DFT results

Crystal; Symmetry; System; Functional; Remark; Result
cobalt disilicide (CoSi2); Fm-3m; titanium dopant on a silicon site (TiSi); PBEsol; not checked against measurements; "relative formation energy of Ti (most stable site = 0) under extreme Co-rich conditions, at which a native defect forms at no energy cost 0.81 eV; relative formation energy of Ti (most stable site = 0) under extreme Si-rich conditions, at which a native defect forms at no energy cost 1.24 eV; formation energy above that of the most favorable Ti site, for chemical potentials at the middle of their allowed range 1.02 eV"
Al3Ru2; I4/mmm; titanium dopant on an aluminum site (TiAl), 4e sublattice of Al; PBEsol; not checked against measurements; "relative formation energy of Ti (most stable site = 0) under extreme Ru-rich conditions, at which a native defect forms at no energy cost 0.19 eV; relative formation energy of Ti (most stable site = 0) under extreme Al-rich conditions, at which a native defect forms at no energy cost 0.19 eV; formation energy above that of the most favorable Ti site, for chemical potentials at the middle of their allowed range 0.19 eV"